Calculated properties

Within HSE12s, a (110)-oriented Ag<sub>9</sub>Cu surface (Pmmm) (4.6 Å thin film) (remark: doubtful: it includes the strain energy of another functional's geometry) is found to have a surface energy per unit area of 0.8 J/m2.

Within r²SCAN, Y<sub>4</sub>Sb<sub>2</sub>PBi (P4/mmm) is found to have an E<sub>f</sub> of -1.4 eV atom⁻¹.